Calculations on KPuTiO6 in #163 with r²SCAN yield a m* of holes parallel to the (001) plane of 10 m_0 and a m_h* along c of 11 m_0.